First-principles data

Q: What does LAK on r²SCAN geometries give for a Zn atom (bonded to 4 O; 2.60 Å from the defect) at interstitial H (charge +1; as a hydroxyl; nearest metals Ga at 2.4 Å, Zn at 2.6 Å, Ga at 2.6 Å, Ga at 3.1 Å and Zn at 3.1 Å) in amorphous InGaZnO4 (remark: such values missed their lab check; a learned potential made the glass)?
A: The zinc-67 quadrupolar coupling C_Q is 23.4 MHz.